Calculated properties

orthorhombic lithium niobium oxide LiNb2O5 (010) in No. 59, 12.1 Å film by PBE → work function 3.35 eV